1. a-SiO2 with a surface OH coverage of 4.1 per nm², reaction O-H* + Hf(NO3)4 → O-Hf(NO3)3* + HNO3 at a full inhibitor layer of acetic acid (bound by AcOH + OH* → C2H3O2* + H2O; 3.4 per nm²), less one molecule per cell,, 1.45 nm² periodic slab, gas held at 10 Pa: transition-state theory on optB88-vdW//r²SCAN+rVV10 (remark: not checked against measurements; one patch of a glass that a learned potential made; the slab has a lower form; with estimated vibrations) log10(net TOF / s⁻¹) at 150 °C, without competing reactions 3.8, log10(net TOF / s⁻¹) at 250 °C, without competing reactions 3.9, log10(net TOF / s⁻¹) at 350 °C, without competing reactions 3.4
2. pristine Cu(111), reaction HfCpCl3 → Hf(C5H5)Cl2* + Cl* (HfCpCl3 = trichloro(cyclopentadienyl)hafnium) at a full inhibitor layer of butanethiol (bound by BuSH → C4H9S* + ½ H2; 6.1 per nm²), 1.48 nm² periodic slab, gas held at 10 Pa: transition-state theory on r²SCAN+rVV10 (remark: not checked against measurements; a surface atom is drawn up, over an unknown barrier; from a constrained structure, not a true saddle; its electronic state is in doubt; the final products' energy is unknown; with estimated vibrations) log10(net TOF / s⁻¹) at 150 °C, without competing reactions -43.1, log10(net TOF / s⁻¹) at 250 °C, without competing reactions -35.1, log10(net TOF / s⁻¹) at 350 °C, without competing reactions -29.6
3. a-HfO2 with a surface OH coverage of 6.7 per nm², reaction [C6H13S]* + HfCp(NMe2)3 → NMe2* + [C6H13S]Hf(C5H5)(NMe2)2 (HfCp(NMe2)3 = (cyclopentadienyl)tris(dimethylamido)hafnium) at a full inhibitor layer of hexanethiol (bound by HexSH + OH* → C6H13S* + H2O; 4.2 per nm²), 1.19 nm² periodic slab, gas held at 10 Pa: transition-state theory on r²SCAN+rVV10 (remark: not checked against measurements; a higher saddle may lie on the way; from a constrained structure, not a true saddle; in the adsorbed product the ligand only bridges to the surface; one patch of a glass that a learned potential made; other bonds change too; the separated products may be too high; with estimated vibrations) log10(net TOF / s⁻¹) at 150 °C, without competing reactions -33.5, log10(net TOF / s⁻¹) at 250 °C, without competing reactions -28.5, log10(net TOF / s⁻¹) at 350 °C, without competing reactions -25.1
4. clean TiN(100), reaction RuO4 → RuO3* + O* at a full inhibitor layer of bis(dimethylamino)dimethylsilane (bound by SiMe2(NMe2)2 → SiC4H12N* + C2H6N*; 1.1 per nm²), less one molecule per cell,, 1.78 nm² periodic slab, gas held at 10 Pa: transition-state theory on rev-vdW-DF2//r²SCAN+rVV10 (remark: not checked against measurements; from a constrained structure, not a true saddle; its electronic state is in doubt; other bonds change too; with estimated vibrations) log10(net TOF / s⁻¹) at 150 °C, without competing reactions 4.3, log10(net TOF / s⁻¹) at 250 °C, without competing reactions 4.3, log10(net TOF / s⁻¹) at 350 °C, without competing reactions 4.2
5. pristine Ru(0001), reaction RuO4 → RuO3* + O*, 1.01 nm² periodic slab, gas held at 10 Pa: transition-state theory on r²SCAN+rVV10 (remark: this method missed its lab check on sticking probabilities; a higher saddle may lie on the way; a lower, reacted state exists; other bonds change too; the path was followed in a higher electronic state) log10(net TOF / s⁻¹) at 150 °C, without competing reactions 4.3, log10(net TOF / s⁻¹) at 250 °C, without competing reactions 4.3, log10(net TOF / s⁻¹) at 350 °C, without competing reactions 4.2, log10(net TOF / s⁻¹) at 450 °C, without competing reactions 4.2
6. pristine W(110), reaction CF3COOH → C2OF3* + O* + H* (in which further bonds part too), 1.13 nm² periodic slab, gas held at 10 Pa: transition-state theory on optB88-vdW//r²SCAN+rVV10 (remark: r2SCAN+rVV10 missed its lab check on sticking probabilities; other bonds change too) log10(net TOF / s⁻¹) at 150 °C, without competing reactions 4.4, log10(net TOF / s⁻¹) at 250 °C, without competing reactions 4.3, log10(net TOF / s⁻¹) at 350 °C, without competing reactions 4.3, log10(net TOF / s⁻¹) at 450 °C, without competing reactions 4.3
7. a-Al2O3 with a surface OH coverage of 7.2 per nm², reaction O-H* + MoO2Cl2 → O-MoO2Cl* + HCl at a full inhibitor layer of HCOOH (bound by HCOOH + OH* → CHO2* + H2O; 4.5 per nm²), less one molecule per cell,, 1.11 nm² periodic slab, gas held at 10 Pa: transition-state theory on ωB97M-V//r²SCAN+rVV10 (remark: not checked against measurements; an unconfirmed saddle; one patch of a glass that a learned potential made; the slab has a lower form; with estimated vibrations) log10(net TOF / s⁻¹) at 250 °C, without competing reactions -4.4, log10(net TOF / s⁻¹) at 400 °C, without competing reactions -3.5, log10(net TOF / s⁻¹) at 550 °C, without competing reactions -2.9
8. pristine Mo(110), reaction [C6H6N]* + Mo(NtBu)2(NMe2)2 → NMe2* + [C6H6N]Mo(NtBu)2(NMe2)* (Mo(NtBu)2(NMe2)2 = bis(tert-butylimido)bis(dimethylamido)molybdenum) at a full inhibitor layer of aniline (bound by aniline → C6H6N* + ½ H2; 2.6 per nm²), less one molecule per cell,, 1.54 nm² periodic slab, gas held at 10 Pa: transition-state theory on rev-vdW-DF2//r²SCAN+rVV10 (remark: not checked against measurements; an unconfirmed saddle; the product can fall back, so it assumes a further step that takes 1 s; with estimated vibrations) log10(net TOF / s⁻¹) at 150 °C, without competing reactions -0.9, log10(net TOF / s⁻¹) at 250 °C, without competing reactions -4.5, log10(net TOF / s⁻¹) at 350 °C, without competing reactions -6.8
9. amorphous Si3N4, surface groups: 4.3 NH2/nm² + 4.3 NH/nm², reaction N-H* + MoO2Cl2 → N-MoO2Cl* + HCl at a full inhibitor layer of CF3C2H4SH (bound by CF3C2H4SH + NH2* → C3H4SF3* + NH3; 3.4 per nm²), less one molecule per cell,, 1.16 nm² periodic slab, gas held at 10 Pa: transition-state theory on HSE06-D3(BJ)//r²SCAN+rVV10 (remark: not checked against measurements; a lower path may exist; its edge-sharing tetrahedra may be unusually reactive; one patch of a glass that a learned potential made; the reference layer relaxed to a lower form; the slab has a lower form; with estimated vibrations) log10(net TOF / s⁻¹) at 250 °C, without competing reactions -0.8, log10(net TOF / s⁻¹) at 400 °C, without competing reactions -0.8, log10(net TOF / s⁻¹) at 550 °C, without competing reactions -0.8
10. monoclinic ZrO2(-111), hydroxylated (4.5 bridging OH per nm²), reaction O-H* + Hf(NMe2)4 → O-Hf(NMe2)3* + HNMe2 (Hf(NMe2)4 = tetrakis(dimethylamido)hafnium) at a full inhibitor layer of bis(dimethylamino)dimethylsilane (bound by SiMe2(NMe2)2 + H* → SiC4H12N* + C2H7N; 2.3 per nm²), less one molecule per cell,, 1.33 nm² periodic slab, gas held at 10 Pa: transition-state theory on rev-vdW-DF2//r²SCAN+rVV10 (remark: not checked against measurements; with estimated vibrations) log10(net TOF / s⁻¹) at 150 °C, without competing reactions 2.9, log10(net TOF / s⁻¹) at 250 °C, without competing reactions 0.8, log10(net TOF / s⁻¹) at 350 °C, without competing reactions -0.6